a free-standing (110) film of 8 cation layers cut from polar orthorhombic (Pca21) Hf0.5Zr0.5O2 (polar axis c, Hf and Zr in alternate planes, with 3 NH3 taken up on each face per 37 Å² cell) was studied in r2SCAN+rVV10 (remark: not checked against measurements), where its mean QTAIM charge of surface O with 3 nearest-neighbour cations equals -1.32 e, its average M–OH bond length for surface OH coordinated to 1 cation equals 2.07 Å and its average net charge from Bader analysis of surface OH coordinated to 1 metal center equals -0.72 e.